NdMgGa in P-62m, (11-21) surface by the study of adsorption in HSE06+D4 (starting from r²SCAN's structures) => Cl adsorption energy (HSE06+D4) -2.99 eV
(10-10)-oriented trigonal C2 Ge2 Nb1 Ti3 surface in No. 156 by the study of adsorption in HSE06+D4 (starting from r²SCAN's structures) (remark: on one of two sides that nearly tie) => Cl adsorption energy (HSE06+D4) -1.88 eV
(10-110)-oriented rhombohedral C3 N2 Nb1 Ti4 surface in No. 166 by the study of adsorption in HSE06+D4 (starting from r²SCAN's structures) => Cl adsorption energy (HSE06+D4) -1.28 eV